trigonal SrGaSiH (P3m1, trigonal), -2.4% biaxial strain parallel to (10-10)
functional: MS2
remark: doubtful
hole mass (harmonic mean over directions): 0.595 m_e

hexagonal AlB2 (P6/mmm, hexagonal), -1% strain applied along the [1-100] axis
functional: GGA-PBEsol
density of states within about 0.2 eV of the Fermi level: 0.124 states/eV per atom
energy relative to the unstrained cell: 1.545 meV/atom
uniaxial stress, positive in tension: -5.834 GPa

orthorhombic CdHgZn2S4 (Aem2, orthorhombic)
functional: PBEsol+D3(BJ)
mean electron effective mass: 0.10 m_e

Ca2MgRu2 (Immm)
functional: PET-OMat-S (machine-learned potential)
bulk modulus: 65 GPa

monoclinic Cs2Rb2Ag2PAs (Pm, monoclinic)
functional: rSCAN
calculated band gap: 1.29 eV

LiAlS2 (I-42d)
functional: HSE
formation energy: -1.41 eV/atom

tetragonal Ti2Ni2In (P4/mbm, tetragonal)
functional: OFR2
density of states within about 0.2 eV of the Fermi level: 0.578 states/eV per atom

monoclinic La2OsRu2Ni (C2/m, monoclinic)
functional: r²SCAN
volume: 18.4 Å³/atom

CaRuPb2O6 (R-3)
functional: HSE
calculated band gap: 0.00 eV

C2H4N4 (P21/c), at 1 GPa
functional: rVV10
remark: without LO-TO splitting
highest zone-center phonon frequency: 3226 cm-1

tetragonal Zr2AgNiCu2In2 (P-4m2, tetragonal)
functional: AM05
density of states within about 0.2 eV of the Fermi level: 0.264 states/eV per atom

monoclinic ordered Mg0.25Hg0.75Se (Pc, monoclinic)
functional: HSE12s
calculated band gap: 0.71 eV